Computed values

| formula | symmetry | system | functional | theoretical electronic band gap [eV] |
|---|---|---|---|---|
| NiAu(001) | #129 | d_slab = 13.9 Å | PBEsol+DMFT | 0.00 |